Calculated properties

Within r2SCAN, zirconium iron germanide (ZrFe<sub>4</sub>Ge<sub>6</sub>) (space group I-42m) is found to have a volume of 15 Å³ per atom.